Computed values

Q: What does DFT-r2SCAN give for Au1 Ga1 O4 Zn2 in R-3m, rhombohedral?
A: The formation energy per atom is -1.5 eV atom⁻¹.

Q: What does r²SCAN+U give for F5 Ni1 Pd1 Rb1 in Pmmm, orthorhombic?
A: The cell volume per atom is 16 Å³ per atom.